DFT results

According to r²SCAN on HSE06 geometries, a Zn interstitial in elemental silicon (charge +1, spin 1/2, about Td symmetry, nucleus: Si with 4 Si at 2.36 to 2.42 Å and 1 Zn at 2.47 Å, 2.47 Å from the atom with the most spin, mean of 4 alike) (remark: probably depends on the cell's size; the isotropic part lacks core polarization) has an isotropic ²⁹Si hyperfine coupling a of -48.9 MHz and an axial ²⁹Si hyperfine coupling b (A∥ = a + 2b) of 1.13 MHz.
At the optB88-vdW//rev-vdW-DF2 level, NHCHCHN adsorbed on the Al/Ni-terminated NiAl(110) surface (remark: the same calculation in rev-vdW-DF2 missed its lab check) shows a formation energy (against NH3(g), CH4(g) and H2(g)) of 2.34 eV.
According to PBEsol on rescaled r²SCAN geometries, an unsupported 0.95-nm-thick nanosheet with (11-20) faces, made of elemental ruthenium [P6_3/mmc] (7 atomic layers thick, [1-100] transport direction, T = 300 K) (remark: not checked against measurements; functionals differ widely on its moments) has a ballistic conductance per width of 10.1 G₀/nm, a ballistic conductance per cross-sectional area of 0.827 ×10¹⁵ S/m², a ratio to the bulk's ballistic conductance per area of 0.584, a ratio to the bulk's conductivity (at the same constant relaxation time) of 0.212 and a share of the ballistic conductance in the majority spin channel of 49 %.
According to BEEF-vdW on rescaled rev-vdW-DF2 geometries, a substitutional nitrogen impurity on a host site 4.6 Å below the stepped (211) face of iridium (optimized geometry has N off its nominal site) (remark: the same calculation in rev-vdW-DF2 missed its lab check on pure metals) has a substitution energy (N taken from gaseous NH3 minus 3/2 H2, Ir returned to solid Ir) of 4.55 eV.
According to HSE06 on r²SCAN geometries, an O atom (bonded to 1 In, 1 Ga and 1 Zn; 2.67 Å from the defect) at an O vacancy holding one H (charge -1; as H on metal; the missing O was bonded to 2 In and 2 Zn; nearest metals Zn at 1.7 Å, Zn at 1.9 Å, In at 2.7 Å, In at 2.7 Å and Ga at 3.2 Å) in melt-quenched amorphous InGaZnO4 (quench rate 270 K/ps) (remark: such values missed their lab check; a learned potential made the glass; metals trap two of the electrons, and in HSE06 such forms are almost never as stable as charge +1; includes a lasting rearrangement of the glass) has a quadrupole coupling C_Q of ¹⁷O of 2.82 MHz.
According to rev-vdW-DF2 on r²SCAN+rVV10 geometries, isolated Na atom on a suspended pristine 1T-HfS2 monolayer (remark: the same calculation in r2SCAN+rVV10 missed its lab check) has a binding energy (at its deepest site, against the free atom, positive if bound) of 2.26 eV.
At the ωB97M-V//ωB97X-D3(BJ) level, gaseous TeO(OH) (name: hydroxooxotellurium) shows a Te 5p share of the extra electron's orbital in the relaxed anion of 55 %, a O 2p share of the extra electron's orbital in the relaxed anion of 41 %, a share of the extra electron's orbital in the relaxed anion that lies outside the free atoms' occupied shells of 4 % and a root-mean-square radius of the extra electron's orbital in the relaxed anion of 1.8 Å.
At the r²SCAN level, C at the Si position paired with C at the Si position in β-trisilicon tetranitride [P6_3/m] (charge +1, Cs symmetry, local vibrational mode: the 4th highest of 5, mainly a stretch of N-C, in a phonon gap) (remark: its lab check passed, but had no case like this; may lie within the host's longitudinal optical band) shows a harmonic wavenumber of 771 cm-1, a harmonic wavenumber (¹³C in place of ¹²C at both of the defect's C) of 762 cm-1 and a harmonic wavenumber (¹⁵N in place of ¹⁴N at an N 1.54 Å from the defect's C) of 764 cm-1.
According to transition-state theory on rev-vdW-DF2//r²SCAN+rVV10, the reaction [C4H9S]* + Mo(NtBu)2(NMe2)2 → NMe2* + [C4H9S]Mo(NtBu)2(NMe2) (Mo(NtBu)2(NMe2)2 = bis(tert-butylimido)bis(dimethylamido)molybdenum) at a full inhibitor layer of butanethiol (bound by BuSH → C4H9S* + ½ H2; 5.9 per nm²), less one molecule per cell, on bare Mo(110) (1.54 nm² cell, gas at 10 Pa) (remark: not checked against measurements; an inhibitor lifts off the surface, over an unknown barrier; from a constrained structure, not a true saddle; its electronic state is in doubt; the final products' energy is unknown; with estimated vibrations) has a log10 of the net rate per site in s⁻¹, ignoring competing reactions (150 °C) of -73.4, a log10 of the net rate per site in s⁻¹, ignoring competing reactions (250 °C) of -60.6 and a log10 of the net rate per site in s⁻¹, ignoring competing reactions (350 °C) of -51.9.
At the r²SCAN on r²SCAN+rVV10 geometries level, one Kr atom in Si42C10O64 model of amorphous silicon oxycarbide containing 9 at.% carbon and no hydrogen (at one cell's limiting aperture, a ring window of 9 Si and 9 O atoms, centered 2.46 Å from the closest atom of the undeformed glass, nearest contact Kr–O 2.66 Å) (remark: not checked against measurements; the glass is a bond-switching model) shows a barrier to permeation (highest point of the easiest path through the glass, relative to the free gas) of 1.14 eV and a barrier to diffusion (highest point of the easiest path through the glass, relative to the lowest site) of 1.23 eV.
At the GGA-PBEsol level, Mg migration by the vacancy mechanism in α-Ti [P63/mmc] (path: the lowest for long-range travel within one plane, on Ti's site, paired with a vacancy of Ti) (remark: a rival form or path lies close; this method missed its lab check) shows a migration barrier at a hydrostatic volume change of -1.5% of 0.540 eV, a migration barrier at a hydrostatic volume change of +1.5% of 0.582 eV, a migration barrier at -2% biaxial strain in the (001) plane of 0.487 eV, a migration barrier at +2% biaxial strain in the (001) plane of 0.591 eV and a migration barrier at -1% strain under uniaxial stress along [100] in the most favourable orientation of 0.485 eV.
At the RPBE//r²SCAN+rVV10 level, HF/fluorinated In2O3(111) (bixbyite, 2.3 HF per nm² adsorbed on a surface with 3.4 bridging F per nm²) (cell area 1.78 nm²) (remark: a rebuilt layer, which a real surface needn't reach) shows a shift of the vacuum level from the unmodified surface (against the potential deep in the slab) of 0.21 eV.
At the LAK level, Sr3Ge2N2 [P2_1/m] (r2SCAN-relaxed structure, b < a < c) shows a mean Fermi velocity of 5.52 ×10⁵ m/s.
At the HSE level, full-Heusler ScNi2Sn (r2SCAN-relaxed structure) shows a mean Fermi velocity of 5.78 ×10⁵ m/s.
According to B3LYP-D4/C-PCM, the third transition state in the aqueous cleavage of the Si-N bond of Si(OSiH3)2(NH2)-NHSiH3 (a cluster model of silicon oxynitride) by water (helped by H3PO4) (3 further explicit waters, etchant at 1 mol/L, associative path; at this point: Si-O forms) has a Si-N distance (bond to the leaving group) of 1.939 Å, a magnitude of the imaginary frequency of 80 cm-1, a Si-O distance (forming bond) of 2.655 Å and an angle between the forming bond and the bond to the leaving group of 87 degrees.
According to scalar-relativistic r²SCAN, an isolated pair of neutral B and Au atoms (lowest electronic state found, relative to the separate atoms) (remark: not checked against measurements) has an interaction energy (0.5 Å apart) of 632.2 eV, an interaction energy (0.6 Å apart) of 361.1 eV, an interaction energy (0.7 Å apart) of 211.4 eV, an interaction energy (0.8 Å apart) of 122.8 eV, an interaction energy (0.9 Å apart) of 71.72 eV and an interaction energy (1 Å apart) of 41.81 eV.
According to transition-state theory on optB88-vdW//r²SCAN+rVV10, the reaction MoOCl4 → MoCl4* + O* on bare Ta(110) (1.23 nm² cell, gas at 10 Pa) (remark: r2SCAN+rVV10 missed its lab check on sticking probabilities; a higher saddle may lie on the way; a lower, reacted state exists; with estimated vibrations) has a log10 of the net rate per site in s⁻¹, ignoring competing reactions (150 °C) of 4.2, a log10 of the net rate per site in s⁻¹, ignoring competing reactions (250 °C) of 4.2, a log10 of the net rate per site in s⁻¹, ignoring competing reactions (350 °C) of 4.1 and a log10 of the net rate per site in s⁻¹, ignoring competing reactions (450 °C) of 4.1.
According to r²SCAN+rVV10//rev-vdW-DF2, SiN adsorbed on Al-terminated RuAl(100) (remark: the same calculation in rev-vdW-DF2 missed its lab check) has a formation energy (against NH3(g), SiH4(g) and H2(g)) of 0.33 eV.
At the ωB97M-V/SMD//B3LYP-D4 level, TS2 (Mo–O bond cleavage, MoO3 model cluster MoO2(OH)-OMoO2OH, aqueous Cl⁻ etchant) (3 further explicit waters, etchant at 1 mol/L, a path on which the metal first binds the new group; at this point: Mo-O breaks) (remark: the vibrations don't confirm a saddle) shows a Mo-O Wiberg bond order (bond to the leaving group) of 0.04, an intrinsic atomic orbital charge on the central Mo of 1.75 e and an intrinsic atomic orbital charge on the leaving O of -0.74 e.
According to rev-vdW-DF2, the reaction TaHI4* → TaI4* + H* on Al-terminated Al3Ta(110) has a Ta-H distance in the transition state (breaking bond) of 2.56 Å, a magnitude of the transition state's imaginary frequency (rigid slab) of 192 cm-1, a net Bader charge on the adsorbate in the transition state of -2.61 e and a zero-point correction to the forward barrier of -0.08 eV.
At the r²SCAN+rVV10 level, an Al atom (bonded to 3 O, and to O of the surface) of intact adsorbed Al(OiPr)3 on silanol-terminated SiO2 (α-cristobalite, (101) face) with 4.9 single ≡Si–OH sites per nm² (surface coverage 0.61 nm⁻²) shows a shortest bond length Al-O of 1.70 Å, a longest bond length Al-O of 1.74 Å, a bond length Al-O (to the surface) of 1.92 Å and a height above the adsorbate-free surface's top heavy atom of 1.6 Å.
At the PBE0-D3(BJ)//ωB97X-D3(BJ) level, the electron-induced dipolar dissociation of gaseous GaH(OH) into GaH⁺ and OH⁻ (remark: not checked against measurements) shows a thermochemical threshold energy at 0 K of 9.69 eV.
According to PBEsol on r²SCAN geometries, an Mo atom occupying an Ir site in amorphous Ir45Ta55 (site-averaged) (remark: the same calculation in r2SCAN missed its lab check; a learned potential made the glass; some hops end in hardly any well; only 2 sites gave a value; sites were chosen for an easy hop of the host's atom) has an activation energy of the vacancy hop relative to Ir's own (barrier difference less binding) of -0.16 eV.
According to HSE, an O atom (bonded to 2 Hf at 2.09 to 2.10 Å and 1 Zr at 2.21 Å; 0.3 Å from the defect's centre; 5.5 Å into the orthorhombic Hf0.5Zr0.5O2 from the interface) at an O vacancy (charge +2; 5.7 Å into the orthorhombic Hf0.5Zr0.5O2 from the interface) in a stack of orthorhombic Hf0.5Zr0.5O2(100) on amorphous SiO2 (remark: one small model of the interface; the alloy is an ordered stand-in; atoms move off their sites; the defect has rebonded away from its first site) has an intrinsic-atomic-orbital (IAO) charge of O (ground state) of -0.82 e.